DFT results

At the PBE level, PbSiO3 [Pm-3m, cubic] shows a unit cell dimension a of 3.747 Å, a volumetric mass density of 8.941 g cm⁻³, a mean NN distance of 2.029 Å, a min. Pb–1NN distance of 2.650 Å and a distance from Pb to its farthest first-shell neighbor of 2.650 Å. When PbSiO3 (monoclinic, P2/c) is measured, the density is 6.49 g/cm³ (293 K).